Simulation summary

Within r²SCAN, the (110) facet of thallium iron selenide TlFe2Se2 (space group No. 63) (top layer Se, then Tl, from the bulk band edges) is found to have an IP of 4.01 eV.
AgB4FO6 (001) (space group No. 5) (top layer F, then B, from the bulk band edges) was studied in HSE, where its IP equals 8.70 eV.
Within r²SCAN+rVV10, Ba3I2Se4 (110) (space group No. 15) (top layer Ba, then Se and I, from the bulk band edges) is found to have an IP of 4.17 eV.
Within r²SCAN, BiO4P (010) (space group No. 11) (top layer O, then BiPO2, from the bulk band edges) is found to have an IP of 7.82 eV.
Within HSE, the (10-11) surface of NaInO2 (space group R-3m) (ending in half a plane of Na over O, from the bulk band edges) is found to have an IP of 5.88 eV.
Within r²SCAN, the (110) surface of MgCrO4 (space group C2/m) (ending in O over O and Mg, from the bulk band edges) is found to have an IP of 7.30 eV.
Within r²SCAN, the (011) surface of GaVO4 (space group Cmcm) (ending in 3 O over O, from the bulk band edges) is found to have an IP of 8.70 eV.
orthorhombic CaGe2O5 (201) (top layer O, then O and CaGe2O2, from the bulk band edges) was studied in r²SCAN, where its IP equals 7.04 eV.
Within r²SCAN+rVV10, the (110) facet of silver magnesium aluminum telluride AgMg2AlTe4 (space group No. 121) (top layer Te, then 2 Mg, from the bulk band edges) is found to have an IP of 5.77 eV.
Within r²SCAN+rVV10, GeS3Sr (001) (space group No. 12) (top layer SrS3, then 2 Ge, from the bulk band edges) is found to have an IP of 5.27 eV.
F7H8N2Pa (001) (space group No. 14) (top layer half a layer of H, then H, from the bulk band edges) was studied in HSE, where its IP equals 9.00 eV.
Within r²SCAN, cubic MgO6Sr2W (100) (top layer half a layer of Sr2O2, then MgWO4, from the bulk band edges) is found to have an IP of 4.13 eV.